Computed values

## orthorhombic HfZr2TiN2 [Amm2], (010) facet, 11.4 Å thick film
r2SCAN results
density of states within about 0.2 eV of the Fermi level: 0.727 states/eV per atom

## tetragonal ZrTa2Si2 [P4/mbm]
PBEsol results
formation energy: -0.71 eV per atom

## tetragonal HfCoAl2 [P4/mmm], titanium replacing hafnium, 1 out of 8
PBEsol+SOC results
remark: doubtful
net spin moment of the cell: 2.979 μB

## orthorhombic Fe3Al2B2 [Cmmm], (110) facet, 14.2 Å thick film
optB88-vdW results
work function: 4.62 eV